crystal  symmetry  functional  remark  energy of formation [eV per atom]  observed
VMoC₂  R3̄m  DFT-PBE  -  -0.21  -
TiHfC  R3m  rev-vdW-DF2  -  -0.69  -
V₂Ti₄CN  P3̄m1  DFT-PBEsol  -  -0.62  -
Al₂GaAsSb₂  I4̄m2  AM05  doubtful: it includes the strain energy of another functional's geometry  -0.19  -
CuRuWTi  P4mm  DFT-r2SCAN  -  -0.11  -
cubic perovskite cesium magnesium fluoride  -  WC  -  -3.20  -
Ru₆YLaB₄  P6/mmm  DFT-PBEsol  -  -0.44  -
InAl₂N₃  P3̄m1  DFT-PBEsol  -  -0.75  -
GaRu₂Ti  P4/mmm  DFT-PBE  -  -0.59  -
calcium bromide (CaBr₂)  Fm3̄m  DFT-PBEsol  -  -2.13  CaBr2 (Pnnm): formation enthalpy = -682.8 kJ/mol
Ga₃As₂Sb  I4̄m2  PET-OMAD-S (machine-learned potential)  -  -0.23  -
Ag₃Ti  P4/mmm  DFT-PBE  -  0.04  -
GaBAs₂  R3m  revPBE  -  0.04  -
TaV  Pm-3m  MACE-MPA-0 (machine-learned potential)  -  0.02  -
α-beryllium sulfate  -  DFT-PBEsol  -  -1.95  formation enthalpy = -1197 kJ/mol, or -2.068 eV/atom (298 K)
L12 Pt₃Ag  -  DFT-PBEsol  -  0.03  -
NbTiCN  P4/mmm  DFT-r2SCAN  -  -1.21  -
tetragonal titanium hydride  -  PET-OMAD-S (machine-learned potential)  -  -0.60  formation enthalpy = -144.3 kJ/mol (298.15 K)
AlLi₂Ti  Fm3̄m  optB88-vdW  -  0.04  -
GeSi₅  I4̄m2  PET-OMAD-S (machine-learned potential)  -  0.00  -
Zr3V  Fm-3m  DFT-PBEsol  -  0.18  -
HfF₂  I4/mmm  DFT (LDA)  -  -2.55  -
AlInZnO₄  R3m  DFT-r2SCAN  doubtful: it includes the strain energy of another functional's geometry  -2.33  -
AlNiRuTi  P4mm  AM05  -  -0.65  -